## beryllium-doped wurtzite ZnO (25% of cation sites), σ = 0, monodomain, single SQS configuration, Zn$_{36}$Be$_{12}$O$_{48}$
GGA-PBEsol results
remark: not checked against measurements
elastic stiffness constant C$_{11}$: 234 GPa
elastic stiffness constant C$_{12}$: 125 GPa
elastic stiffness constant C$_{13}$: 109 GPa
elastic stiffness constant C$_{33}$: 245 GPa
elastic stiffness constant C$_{44}$: 49 GPa

## pristine NiAl(110) surface, etch step SF6(g) → 2 F (each on 1 Al) + SF4 (on 1 Ni), where the SF4 is held only through its F, with no bond from its S to the surface (SF6 breaking its S-F bond), 0.92 nm² supercell
transition-state theory on rev-vdW-DF2//r2SCAN+rVV10 results
remark: not checked against measurements; a structure isn't fully relaxed
common logarithm of the reaction frequency per free site in s⁻¹ at 25 °C, gas supplied at 1 Torr: 4.1
common logarithm of the reaction frequency per free site in s⁻¹ at 250 °C, gas supplied at 1 Torr: 4.0
common logarithm of the reaction frequency per free site in s⁻¹ at 600 °C, gas supplied at 1 Torr: 4.2

## the aqueous equilibrium [Zn(H2O)6]²⁺ + C3H2O4²⁻ ⇌ [Zn(C3H2O4)(H2O)4] + 2 H2O, ligand, in any protonation state: malonate
r2SCAN-D4/SMD//B3LYP-D4 with no outer waters results
remark: the same calculation in ωB97M-V/SMD missed its lab check; the method's mean absolute error on like measurements is 8.8 log units
log10 of the complex formation constant at 25 °C: 13.3

## amorphous In-Ga oxide (In:Ga = 1:1), O atom (bonded to 4 In; 2.99 Å from the defect) at an O vacancy holding one H (charge +1; as H on metal; the missing O was bonded to 3 In and 1 Ga; nearest metals Ga at 1.8 Å, In at 2.3 Å, In at 2.4 Å, Ga at 3.2 Å and In at 3.3 Å)
r²SCAN results
remark: such values missed their lab check; a learned potential made the glass
¹⁷O NMR quadrupolar coupling parameter C_Q: 4.37 MHz
η (EFG): 0.44